Computed values

1. (0001)-oriented crystalline SiO2 (α-quartz) with 9.7 geminal surface hydroxyls per nm², surface O atom (bonded to H and Si, and to B of the adsorbate; donating an H bond to O; 0.1 Å below the adsorbate-free surface's top heavy atom) beside intact adsorbed BF3, at a coverage of 0.70/nm²: r²SCAN on r²SCAN+rVV10 geometries ground-state q_Bader(O) -1.54 e, Bader charge on core-ionised O, counting the hole's positive charge -0.91 e
2. HfO2 (amorphous, 6.7 surface OH per nm²), surface O atom (bonded to 3 Hf; 3.4 Å below the surface's top heavy atom; one of 6 alike): r²SCAN on r²SCAN+rVV10 geometries (remark: one small patch, and a learned potential made the glass) ground-state q_Bader(O) -1.30 e, Bader charge on core-ionised O, counting the hole's positive charge -0.79 e, range of initial-state O 1s core-level shifts among like atoms (max − min) 0.44 eV
3. clean α-Al2O3(0001), surface O atom (bonded to 3 Al, and to Si of the adsorbate; level with the adsorbate-free surface's top heavy atom) beside reacted trisilylamine (split into H8NSi3 (on Al and O) and H (on Al)), at a coverage of 0.73/nm²: r²SCAN on r²SCAN+rVV10 geometries (remark: other products may be lower) ground-state q_Bader(O) -1.67 e, Bader charge on core-ionised O, counting the hole's positive charge -0.97 e